First-principles data

diffusion of O along the (10-11)[1-210] symmetric tilt GB in hcp Ti by DFT (PBEsol) (remark: the same calculation in r2SCAN missed its lab check) => solute segregation energy from the preferred site in bulk titanium (negative for binding) -0.05 eV